Computed values

According to r2SCAN meta-GGA, an O atom (bonded to 2 Ga and 1 Zn; 3.73 Å from the defect) at interstitial H (charge -1; as a hydroxyl; nearest metals Ga at 2.5 Å, In at 2.8 Å, Zn at 3.1 Å, Ga at 3.2 Å and Zn at 5.4 Å) in low-density a-InGaZnO4 model with ρ = 5.24 g·cm⁻³ (remark: not checked against measurements; a learned potential made the glass; it may ionize in a larger cell; metals trap two of the electrons, and in HSE06 such forms are almost never as stable as charge +1; includes a lasting rearrangement of the glass; without the cell's charged background, about 0.2 eV higher per unit of positive charge; with the core hole its sign may differ) has an O 1s binding energy shift without final-state effects, relative to the O average in the defect-free film of 0.34 eV and an O 1s binding energy shift without final-state effects, relative to the same atom in the absence of the defect of -0.08 eV.